Calculated properties

PBEsol ΔSCF on r²SCAN+rVV10 geometries gives a C atom (bonded to 3 H and N; one of 6 alike) of intact adsorbed ZrCp(NMe2)3 on bare Si(100), with buckled dimers (p(2×2)) (coverage 0.85 per nm²) (remark: not checked against measurements; partly dissociated, with a bond stretched by over 18%) a carbon 1s binding energy minus that of carbon bonded to 3 hydrogen atoms and one nitrogen atom in gaseous ZrCp(NMe2)3 of 0.38 eV.